Ba4MgCd (space group P4/mmm) / r²SCAN / principal component of the electric field gradient at the magnesium site 0.30 ×10²¹ V/m² / quadrupole asymmetry parameter for magnesium 0.00 / absolute value of eQV_zz/h at the magnesium nucleus 1.43 MHz / frequency of the uppermost Mg NQR line 0.430 MHz / principal component of the electric field gradient at the cadmium site 1.25 ×10²¹ V/m² / quadrupole asymmetry parameter for cadmium 0.00
tetragonal Rh5Zn (space group P4/mmm, No. 123) / r²SCAN / principal component of the electric field gradient at the zinc site -2.40 ×10²¹ V/m² / quadrupole asymmetry parameter for zinc 0.00 / absolute value of eQV_zz/h at the zinc nucleus 7.07 MHz / frequency of the uppermost Zn NQR line 2.12 MHz
hexagonal Ti4GaSnN2 (space group P-6m2, No. 187) / r²SCAN / principal component of the electric field gradient at the nitrogen site 0.09 ×10²¹ V/m² / quadrupole asymmetry parameter for nitrogen 0.00 / absolute value of eQV_zz/h at the nitrogen nucleus 0.043 MHz / frequency of the uppermost N NQR line 0.033 MHz
monoclinic Sr4Ca3Ag2 (space group C2/m, No. 12) / r²SCAN / principal component of the electric field gradient at the silver site 3.32 ×10²¹ V/m² / quadrupole asymmetry parameter for silver 0.39